InLaN2 in #62 was studied in HSE06, where its computed band gap Eg equals 1.7 eV.

Within r2SCAN+rVV10, MoTeSe in #58 is found to have a volume per atom of 23 Å³/atom.